Computed values

Pt5Co in P4/mmm, tetragonal, neutral Co vacancy (V_Co), in the cobalt-rich limit | r2SCAN | formation energy E_f 1.60 eV
VZn2N3 in Cmc2_1, orthorhombic, neutral N vacancy (Vac_N), in the nitrogen-rich limit | r2SCAN | formation energy E_f 2.53 eV
GaCo5Mn6 in Cmmm, orthorhombic, neutral Co vacancy (V_Co), in the cobalt-rich limit | r2SCAN | formation energy E_f 1.78 eV
zircon-type CeSiO4, neutral Si vacancy (V_Si), in the silicon-rich limit | HSEsol | formation energy E_f 12.37 eV
NiTaCs2Se4 in C2/c, monoclinic, neutral Ta vacancy (V_Ta), in the tantalum-rich limit | r²SCAN+rVV10 | formation energy E_f 4.41 eV
V4SiC3 in P6_3/mmc, hexagonal, neutral C vacancy (Vac_C), in the carbon-rich limit | r2SCAN | formation energy E_f -0.29 eV
Ba2Cu2O3 in C2/m, neutral O vacancy, O-rich | r2SCAN | formation energy E_f 4.48 eV
Co2P2O7 in P21/c, neutral O vacancy, O-rich | r²SCAN+U | formation energy E_f 4.24 eV
Al2MnO4 spinel in Fd-3m, cubic, neutral Al vacancy (V_Al), in the aluminum-rich limit | r2SCAN | formation energy E_f 7.79 eV
Pt9HfHo2 in P4/mmm, tetragonal, neutral Ho vacancy (V_Ho), in the holmium-rich limit | r2SCAN | formation energy E_f 6.02 eV
BiMg3Sb in P3m1, trigonal, neutral Mg vacancy (V_Mg), in the magnesium-rich limit | r²SCAN+rVV10 | formation energy E_f 1.20 eV
SrMg2O3 in Immm, neutral O vacancy, O-rich | r2SCAN | formation energy E_f 6.72 eV
NaSbBr4 in C2/c, monoclinic, neutral Br vacancy (V_Br), in the bromine-rich limit | r²SCAN+rVV10 | formation energy E_f 2.07 eV
Sc3TeS in P2_1/m, monoclinic, neutral S vacancy (V_S), in the sulfur-rich limit | r2SCAN | formation energy E_f 4.95 eV
K2Zn3Se4 in Ibam, neutral Se vacancy, Se-rich | r²SCAN+rVV10 | formation energy E_f 2.90 eV
B2 RhAl in Pm-3m, neutral Al vacancy, Al-rich | r2SCAN | formation energy E_f 2.15 eV
SbAsSe3 in P2_1/c, monoclinic, neutral Se vacancy (V_Se), in the selenium-rich limit | r²SCAN+rVV10 | formation energy E_f 1.09 eV
Ca2Pt2Pb in C2/c, neutral Pt vacancy, Pt-rich | r2SCAN | formation energy E_f 1.88 eV
YCoGe in Pnma, neutral Y vacancy, Y-rich | r2SCAN | formation energy E_f 3.48 eV
MnMgAg2O4 in P2/m, monoclinic, neutral Mn vacancy (V_Mn), in the manganese-rich limit | r²SCAN+U | formation energy E_f 9.29 eV
ZnAu3 (R2), neutral Zn vacancy (V_Zn), in the zinc-rich limit | r2SCAN | formation energy E_f 0.80 eV
beta-Cu2BaS2, neutral Cu vacancy (V_Cu), in the copper-rich limit | r2SCAN | formation energy E_f 0.22 eV
Pd9Ti2Sb in P4/mmm, tetragonal, neutral Pd vacancy (V_Pd), in the palladium-rich limit | r2SCAN | formation energy E_f 0.95 eV
Sr3MoN4 in Pbca, neutral N vacancy, N-rich | r2SCAN | formation energy E_f 3.15 eV